| Formula | System | Functional | Remark | Result |
|---|---|---|---|---|
| otherwise H-covered Si(001)-2×1 | reaction SiH2Cl* → SiH* + HCl(g) (elimination from an adsorbed fragment; the group's Cl leaves with one of its own H atoms) at the two atoms of one dimer (Si-SiH2Cl and Si-H), 2.36 nm² cell | transition-state theory on HSE06-D3(BJ)//r²SCAN+rVV10 | not checked against measurements | decadic logarithm of the kinetic constant in 1/s from the starting configuration of the reaction path at 400 °C -7.4; decadic logarithm of the kinetic constant in 1/s from the starting configuration of the reaction path at 600 °C -2.5; decadic logarithm of the kinetic constant in 1/s from the starting configuration of the reaction path at 800 °C 0.5; decadic logarithm of the kinetic constant in 1/s from the starting configuration of the reaction path at 1000 °C 2.6 |
| 2×1-reconstructed Si(001) with a single atomic layer of Ge at the surface, otherwise H-saturated | reaction SiH2* → Si* + H2(g) (elimination from an adsorbed fragment; the group's H leaves with one of its own H atoms) bridging the two atoms of one dimer (Ge and Ge), lateral cell area of 2.36 nm² | transition-state theory on ωB97M-V//r²SCAN+rVV10 | not checked against measurements; a higher saddle may lie on the way | lg(k/s⁻¹) at 400 °C -0.4; lg(k/s⁻¹) at 600 °C 2.6; lg(k/s⁻¹) at 800 °C 4.5; lg(k/s⁻¹) at 1000 °C 5.9 |